{"compound": "AlN", "space_group": "P63mc", "system": "ordered alloy with Mn on 1 of 8 Al sites, wurtzite structure, neutral Al7MnN8 cell of symmetry P3m1, in tension along [0001], other stresses relaxed", "method": "DFT (r2SCAN)", "magnetic moment (per 16-atom cell, at 12.5% tensile strain) [μB]": 4, "magnetic moment (per 16-atom cell, at 15% tensile strain) [μB]": 4, "magnetic moment (per 16-atom cell, at 16.2% tensile strain) [μB]": 4, "magnetic moment (per 16-atom cell, at 16.7% tensile strain) [μB]": 4, "magnetic moment (per 16-atom cell, at 17.5% tensile strain) [μB]": 4}
{"compound": "Fe (iron)", "space_group": "Im-3m, no. 229", "system": "[100] tensile deformation with full transverse and shear relaxation", "method": "DFT (PBEsol)", "magnetic moment (per 1-atom cell, at 0% tensile strain) [μB]": 2.1, "magnetic moment (per 1-atom cell, at 1% tensile strain) [μB]": 2.1, "magnetic moment (per 1-atom cell, at 2.5% tensile strain) [μB]": 2.11, "magnetic moment (per 1-atom cell, at 5% tensile strain) [μB]": 2.13, "magnetic moment (per 1-atom cell, at 7.5% tensile strain) [μB]": 2.16, "magnetic moment (per 1-atom cell, at 10% tensile strain) [μB]": 2.19}